compound, space group, case, functional, result
AgGaS2, Pna21, -, "an optimally tuned hybrid (PBE-based, with a spin-orbit correction)", computed lowest direct band gap minus fundamental band gap from the optimally tuned hybrid 0.00 eV
Ag2SnSe3, "Cc, #9", (011) surface plane, r²SCAN+rVV10, surface energy γ 0.5 J/m²
RuIn2, "Fddd, #70", -, DFT-r2SCAN, G-modulus 54 GPa; tensile modulus 142 GPa
triple perovskite Ba3NiNb2O9, -, -, DFT-r2SCAN, ΔE_f -3.0 eV per atom
BaLaCuS3, "Cmcm, #63", -, DFT-r2SCAN, ε_elec from r2SCAN 5.89
Ba2CoZr3F20, "P1, #1", -, PBE0, ΔE_f -3.6 eV per atom
Al2CS, "P-4m2, #115", -, r²SCAN+rVV10, ΔE_f -0.7 eV per atom
Zr2PS, "R3m, #160", -, DFT-r2SCAN, average volume per atom 18 Å^3/atom